{"formula": "monoclinic TlUBr4", "sg": "C2/c", "xc": "HSE06", "calculated band gap [eV]": 0.20}
{"formula": "monoclinic HfGeSe6", "sg": "C2/m", "xc": "HSE06", "calculated band gap [eV]": 0.68}
{"formula": "triclinic KSbO(OH)4", "sg": "P-1", "xc": "HSE06", "calculated band gap [eV]": 5.28}
{"formula": "rock-salt CsH", "xc": "HSE06", "calculated band gap [eV]": 3.22, "lab value": "band gap = 4.4 eV (at zero pressure)"}
{"formula": "orthorhombic Na2UO4", "sg": "Cmmm", "xc": "r2SCAN", "calculated band gap [eV]": 2.28}
{"formula": "wurtzite AlN", "sg": "P63mc", "xc": "HSE06", "calculated band gap [eV]": 5.60, "lab value": "band gap = 6.2 eV (adamantine, 300 K)"}
{"formula": "orthorhombic Y2Ag2Si3", "sg": "Cmcm", "xc": "r2SCAN", "calculated band gap [eV]": 0.00}
{"formula": "orthorhombic Sc5As3", "sg": "Pnma", "xc": "r2SCAN", "calculated band gap [eV]": 0.00}
{"formula": "monoclinic Sr2MgTeO6", "sg": "C2/m", "xc": "HSE06", "calculated band gap [eV]": 4.58}
{"formula": "cubic Cs2KGaCl6", "sg": "Fm-3m", "xc": "HSE06", "calculated band gap [eV]": 4.95}
{"formula": "triclinic Sc11Nb3O24", "sg": "P1", "xc": "HSE06", "calculated band gap [eV]": 4.52}
{"formula": "tetragonal NdS2", "sg": "P4/nmm", "xc": "HSE06", "remark": "4f levels left out", "calculated band gap [eV]": 0.00}